- GaSnO2 in Pna21: r2SCAN+rVV10 net moment 0.00 μB per atom